Computed values

- HgPbF6 in R-3: r²SCAN+rVV10 volume 15 Å³ per atom
- CsInBr2 in R-3m, ε_biax = +1.5% in the (0001) plane: LAK volume 44 Å³ per atom
- V6AlZn in Amm2: GGA-PBEsol volume 13 Å³ per atom
- HfZr5AuSn in Pmm2: PET-OMat-S (machine-learned potential) volume 22 Å³ per atom